Task: estimate the DFT-LDA result for C52H46O4 in P-1 (at 3 GPa).
Answer: calculated band gap E_g 1.69 eV

Task: estimate the GGA-PBEsol result for Ag₃TeSe₄ in #65 (uniaxially strained by -0.5% along [001]).
Answer: calculated band gap E_g 0.00 eV

Task: estimate the optPBE-vdW result for Ag₆Au₂Ti in #2 (same cell size and shape as MnAu₂Ag₆).
Answer: calculated band gap E_g 0.00 eV

Q: What does r2SCAN meta-GGA give for CoIr₃Ru₃ in #8 (spin-parallel state)?
A: The calculated band gap E_g is 0.00 eV.